DFT results

Within r2SCAN, Ag2MnPbTe4 (I-42m) is found to have a lattice constant a of 6.430 Å, a lattice constant c of 13.03 Å, a density of 6.094 g/cm³ and a mean distance to the nearest neighbour of 2.746 Å.